When SrAl2Te4 (I4/m) is calculated with HSE06, the computed smallest valence-to-conduction band separation at the same k-point is 2.80 eV, the computed E$_{g}$ (with SOC) is 2.07 eV and the computed smallest direct gap including spin–orbit coupling (SOC) is 2.77 eV.
We ran r2SCAN on LaTaSn (P4/nmm) and found that its bulk elastic modulus is 80 GPa.
When PrB$_{4}$ (P4/mbm) is calculated with r2SCAN, the unscreened free-carrier plasma energy ħω_p is 2.92 eV, the smallest principal value of unscreened ħω_p is 2.60 eV, the lowest plasmon energy is 17.36 eV, the solar absorptance α$_{s}$ (opaque) is 51 %, the visible light transmission (VLT) through a 10 nm film is 50 % and the spectral width of the indefinite-permittivity range is 0.00 eV.
When ordered Hf$_{0.75}$Ti$_{0.25}$O$_{2}$ (I$\bar{4}$2m) is calculated with GW (G0W0 from r²SCAN), the computed VBM–CBM gap is 5.7 eV.
When InSe (C2/m) is calculated with r²SCAN+SOC, the r²SCAN energy gap with spin-orbit interaction is 1.53 eV. In the lab, InSe (phase not stated) shows a band gap of 1.27 eV (single crystal, n-type, long-wavelength photoresponse cut-off, photocurrent spectrum cut-off).
When Cs2SrH2Cl2 (I4/mmm) is calculated with HSE06, the computed smallest valence-to-conduction band separation at the same k-point is 4.74 eV and the computed E$_{g}$ (with SOC) is 4.74 eV.
We ran r2SCAN on InRuF$_{6}$ (R$\bar{3}$) and found that its bulk elastic modulus is 34 GPa.
When LaAu$_{2}$Zn (Pnma) is calculated with r2SCAN, the unscreened free-carrier plasma energy ħω_p is 2.42 eV, the smallest principal value of unscreened ħω_p is 2.30 eV, the lowest plasmon energy is 11.13 eV, the −Re(ε)/Im(ε) at a wavelength of 633 nm is 0.32, the solar absorptance α$_{s}$ (opaque) is 39 % and the visible light transmission (VLT) through a 10 nm film is 26 %.